Simulation summary

At the MS2 level, MnAu (Pm-3m) shows a magnetic moment per atom of 0.00 Bohr magnetons per atom.